Simulation summary

hybrid DFT (HSE06) run on Cs2Na2SnSi11As10P2 [Pm] finished: calculated bandgap energy = 2.0 eV
hybrid DFT (HSE06) run on Mg2RhCuSb2 [I-42d] finished: calculated bandgap energy = 0.0 eV
r2SCAN+rVV10 run on CsRbAgNbS₄ [C2/c, monoclinic] finished: calculated bandgap energy = 2.5 eV
hybrid DFT (HSE06) run on Na3Al3Sb4 [I-43d] finished: calculated bandgap energy = 1.0 eV
hybrid DFT (HSE06) run on Pb12Ti11RuO35F [Fmm2] finished: calculated bandgap energy = 2.0 eV
hybrid DFT (HSE06) run on KScGeO₄ [Pnma, orthorhombic] finished: calculated bandgap energy = 5.5 eV
DFT (r2SCAN) run on intermetallic NiRu₂Al₃ [Cmmm, orthorhombic] finished: calculated bandgap energy = 0.0 eV
DD-r2SCANH with spin-orbit coupling run on Tl2TiO3 [Pnma] finished: calculated bandgap energy = 3.3 eV